- NbSi3C4 [P3m1], B substituting for C (site 2 of 4), 1 of 16 replaced: PBE lattice constant a 3.162 angstrom, lattice parameter c 10.66 angstrom, mean distance between the dopant and its 3 nearest neighbours 1.993 angstrom, lattice volume change on a per-atom basis 0.930 %
- BeCdHgSe3 [P3m1]: r2SCAN lattice constant a 4.087 angstrom, lattice parameter c 10.34 angstrom
- Cd3S2Se [Imm2], (010) slab, 12.6 Å slab: Stillinger-Weber (force field) surface energy σ 0.90 J m-2
- ordered AlTe0.5Se0.5 [R3m], nanosheet, 2 layers thick: LDA electron affinity (EA) 3.99 eV